crystal	symmetry	system	method	remark	result
Sn₄S₃Se₅	P3m1, No. 156	arsenic dopant on a selenium site (As_Se) (site 2 of 5), 1/15 substitution	SevenNet-l3i5+D3(BJ) (machine-learned potential)	-	substitution energy E_sub 0.99 eV
Co₈Cu	I4/mmm, No. 139	-	DFT-PBEsol	-	lowest optical-branch frequency at the BZ center (negative for an imaginary mode) 167.5 cm^-1
Hf₃Rh₄In	R3̄m, No. 166	neutral hafnium-on-rhodium antisite (Hf_Rh) (8-fold site), 32-atom supercell, referenced to the pure elements	r²SCAN+rVV10	doubtful: it includes the strain energy of another functional's geometry	ΔE_f 2.83 eV
In₂B₂PAs₃	Cm, No. 8	-	SCAN+rVV10	doubtful: the gap is so narrow that the bands may be crossed or inverted	calculated direct gap E_g,dir 0.036 eV
CoNiCu4	P3m1	(11-20) surface, 7.5 Å film	DFT-PBEsol	-	calculated VBM–CBM gap 0.00 eV
TaTi3Ru4	Im-3m	-	DFT-HSE06	doubtful: it includes the strain energy of another functional's geometry	formation energy -0.90 eV atom⁻¹
beta-Co2As2O7	C2/m	(110) surface, 14.9 Å film	HISS	doubtful: the cells may differ in a second way, such as a distortion that only some of them made, so their differences needn't come from the stated change	valence band maximum below the vacuum level 8.73 eV
NbNiAl₂	P4/mmm, No. 123	-	PET-OMat-S (machine-learned potential)	-	lowest optical-branch frequency at the BZ center (negative for an imaginary mode) 144.5 cm^-1
Hg₂Zn₈S₂Te₅Se₃	C2, No. 5	-	DFT-PBEsol	-	mean atomic volume 25.6 Å3/atom
CdHgSSe	Pm, No. 6	zinc dopant on a cadmium site (Zn_Cd) (site 1 of 2), 1/8 substitution	r²SCAN+rVV10	-	substitution energy E_sub -0.24 eV
orthorhombic FeSi₂	-	gold dopant on an iron site (Au_Fe) (site 2 of 2), 1/8 substitution	DFT-PBEsol	doubtful: the moment doesn't fit the electron count, so bands are partly filled on this k-mesh	total spin magnetic moment of the cell 0.511 Bohr magnetons; largest on-site spin moment 0.137 Bohr magnetons
Pd₅BiSe₂	I4/mmm, No. 139	two-dimensional crystal, 2 monolayers	rVV10	doubtful	density of states within about 0.2 eV of the Fermi energy 0.633 states/eV per atom
Pt₅Au₄	I4/mmm, No. 139	(110) surface, 12.0-Å-thick slab	DFT-HSE06	-	calculated VBM–CBM gap 0.00 eV
CoI3	C2/m	sheet, 1 layer	DFT (LDA)	-	EA 4.83 eV
AgIn3As2S2	P-4m2	neutral In vacancy (next to 2 As and 2 S), 32-atom cell, from the pure elements	DFT-r2SCAN	-	ΔE_f 3.98 eV
AgInSeTe	Cc, No. 9	(010) surface, 13.3-Å-thick slab	TASK	-	valence band maximum below the vacuum level 5.50 eV